Calculated properties

compound; case; functional; remark; result
H-passivated Si(100)-2×1 surface made up of H–Si–Si–H dimers; band of the C-H stretch of CH bonded to two C and Ru (4 modes per cell) at the reacting site after the step Si-H* + Ru(EtCp)(dmpd) → Si-Ru(EtCp)* + Hdmpd (dmpd = 2,4-dimethylpentadienyl), 1.2 nm² cell; r2SCAN+rVV10; the product may have lower forms; "average length of the stretching bonds 1.081 Å; Cartesian interatomic force constant along the bond 33.8 eV/Å²"
amorphous SiO2 surface with 4.1 OH groups per nm²; band of the Si-O stretch of OH bonded to Si (one mode per cell) at the reacting site after the step O-H* + SiPh(OMe)3 → O-SiPh(OMe)2* + MeOH, 1.5 nm² cell; rev-vdW-DF2; "one small patch, and a learned potential made the glass; the product may have lower forms"; average length of the stretching bonds 1.619 Å
Ru(0001), with a quarter layer of O in hcp hollows (2×2); "band of the C-H stretch of CH3 bonded to N (the 2nd highest in wavenumber of 3 such; one mode per cell) at the reacting site after the step Ti(NMe2)4 → Ti(NMe2)3* + NMe2*, 1.0 nm² cell"; rev-vdW-DF2; the product may have lower forms; average length of the stretching bonds 1.126 Å
AlN(10-10) fully covered with Al–OH and N–H groups (one adsorbate per top-layer Al or N); band of the O-H stretch of weakly hydrogen-bonded OH bonded to Al (one mode per cell) at the reacting site after the step O-H* + Hf(NMe2)4 → O-Hf(NMe2)3* + HNMe2, 0.9 nm² cell; rev-vdW-DF2; the product may have lower forms; average length of the stretching bonds 0.972 Å
bare Rh(111); band of the antisymmetric Mo-Cl stretch of Cl bonded to Mo and Rh (one mode per cell) at the reacting site after the step MoCl5 → MoCl4* + Cl*, 1.0 nm² cell; rev-vdW-DF2; the product may have lower forms; average length of the stretching bonds 2.383 Å
bare Ir(111); band of the symmetric Si-C stretch of CH3 bonded to Si (one mode per cell) at the reacting site after the step SiMe3* → SiMe2* + Me* (earlier: SiMe3(NMe2) dissociates at its bond to NMe2), 1.0 nm² cell; r2SCAN+rVV10; the product may have lower forms; "average length of the stretching bonds 1.884 Å; Cartesian interatomic force constant along the bond 13.1 eV/Å²"
clean Mo(110); band of the antisymmetric W-F stretch of F bonded to Mo and W (2 modes per cell) at the reacting site after the step WF6 → WF5* + F*, 1.1 nm² cell; DFT (PBEsol); the product may have lower forms; average length of the stretching bonds 1.980 Å
amorphous HfO2 surface with 6.7 OH groups per nm²; "band of the O-H stretch of hydrogen-bonded OH bonded to two Hf (the lower in wavenumber of 2 such; one mode per cell) at the reacting site after the step O-H* + O-HfCl3* → (O)2HfCl2* + HCl (earlier: HfCl4 binds at O-H and loses Cl as HCl), 1.2 nm² cell"; r2SCAN+rVV10; "one small patch, and a learned potential made the glass; the product may have lower forms"; "average length of the stretching bonds 0.974 Å; Cartesian interatomic force constant along the bond 43.7 eV/Å²; H-bond contact distance between H and O 2.02 Å"